An O atom (neighbours Ga at 1.94 Å (which has 4 O), Zn at 2.03 Å (5 O), Ga at 2.04 Å (5 O), Zn at 2.07 Å (4 O); 2.33 Å from the defect) at interstitial H (charge 0; as H on metal; nearest metals Zn at 1.7 Å, In at 2.1 Å, Ga at 2.7 Å, Zn at 2.8 Å and Ga at 3.0 Å) in non-crystalline InGaZnO4 formed by cooling at 270 kelvin per picosecond was studied in HSE06 on r2SCAN geometries (remark: a learned potential made the glass; the structure isn't a minimum in HSE06; this form is never the stable one in HSE06), where its site-projected s spin magnetisation (PAW sphere) equals 0.004 electrons and its p component of the local spin magnetization in the PAW sphere equals 0.116 electrons.